[HSE] monoclinic zirconium(IV) oxide (P21/c, no. 14), O vacancy defect next to a Cl-on-O substitution, charge +2, spin 1/2, on the O site with 3 Zr at a mean 2.09 Å and the O site with 3 Zr at a mean 2.09 Å, about C1 symmetry, nucleus: O with 3 Zr at 2.10 to 2.14 Å, 4.71 Å from the atom with the most spin: ¹⁷O A_iso = -5.96 MHz, uniaxial hyperfine constant b of the oxygen-17 nucleus (A∥ = a + 2b) = -3.24 MHz, ¹⁷O quadrupole coupling constant = 0.82 MHz, nuclear quadrupole coupling asymmetry η = 0.65, local spin population from Voronoi analysis = 0.042 electrons, integrated s spin density inside the atomic PAW sphere = 0.001 electrons
[PBEsol on HSE06 geometries] alpha-aluminum(III) oxide, Au-on-Al substitution, charge -1, spin 1/2, about C1 symmetry, nucleus: O with 3 Al at 1.80 to 1.94 Å and 1 Au at 2.05 Å, 2.05 Å from the atom with the most spin: ¹⁷O A_iso = -38.0 MHz, uniaxial hyperfine constant b of the oxygen-17 nucleus (A∥ = a + 2b) = -20.5 MHz, local spin population from Voronoi analysis = 0.119 electrons
[PBEsol on HSE06 geometries] monoclinic hafnium(IV) oxide (P21/c, no. 14), Lu-on-Hf substitution next to a Lu-on-Hf substitution, charge -1, spin 1/2, about C1 symmetry, nucleus: O with 3 Hf at 2.05 to 2.15 Å, 2.68 Å from the atom with the most spin (remark: this charge is never the stable one): ¹⁷O A_iso = -8.01 MHz, uniaxial hyperfine constant b of the oxygen-17 nucleus (A∥ = a + 2b) = -15.9 MHz, ¹⁷O quadrupole coupling constant = -1.57 MHz, local spin population from Voronoi analysis = 0.102 electrons
[DD-PBE0 on HSE06 geometries] magnesium monoxide (Fm-3m, no. 225), Ga-on-Mg substitution next to a Ga-on-Mg substitution, charge +1, spin 1/2, about C2v symmetry, nucleus: O with 1 Ga at 2.03 Å and 5 Mg at 2.12 to 2.20 Å, 3.67 Å from the atom with the most spin, mean of 2 alike (remark: this charge is never the stable one): ¹⁷O A_iso = -7.86 MHz, uniaxial hyperfine constant b of the oxygen-17 nucleus (A∥ = a + 2b) = -0.36 MHz, ¹⁷O quadrupole coupling constant = -2.51 MHz, local spin population from Voronoi analysis = 0.002 electrons
[DD-PBE0 on HSE06 geometries] beta-gallium sesquioxide, Ti-on-Ga substitution next to a C-on-O substitution, charge 0, spin 1/2, on the Ga site with 6 O at a mean 2.00 Å and the O site with 3 Ga at a mean 1.87 Å, about Cs symmetry, nucleus: O with 3 Ga at 1.84 to 1.96 Å, 3.02 Å from the atom with the most spin (remark: this charge is never the stable one): ¹⁷O A_iso = -8.88 MHz, uniaxial hyperfine constant b of the oxygen-17 nucleus (A∥ = a + 2b) = -3.84 MHz, ¹⁷O quadrupole coupling constant = 6.48 MHz, local spin population from Voronoi analysis = 0.027 electrons
[r2SCAN on HSE06 geometries] hafnium zirconate (Pc, no. 7), Y-on-Hf substitution next to a Ta-on-Hf substitution, polar orthorhombic phase, Hf and Zr in alternate (001) planes, charge +1, spin 1/2, about C1 symmetry, nucleus: O with 2 Hf at 2.06 to 2.11 Å and 1 Zr at 2.18 Å, 2.71 Å from the atom with the most spin (remark: a lower, rearranged state exists; in a test radical the isotropic part was over 25% off the all-electron value): ¹⁷O A_iso = -9.94 MHz, uniaxial hyperfine constant b of the oxygen-17 nucleus (A∥ = a + 2b) = -10.4 MHz
[r2SCAN on HSE06 geometries] α-quartz silicon(IV) oxide (P3221, no. 154), S-on-O substitution next to a Ga-on-Si substitution, charge 0, spin 1/2, about C1 symmetry, nucleus: O with 2 Si at 1.59 to 1.62 Å, 3.02 Å from the atom with the most spin (remark: in a test radical the isotropic part was over 25% off the all-electron value): ¹⁷O A_iso = -3.95 MHz, uniaxial hyperfine constant b of the oxygen-17 nucleus (A∥ = a + 2b) = -5.62 MHz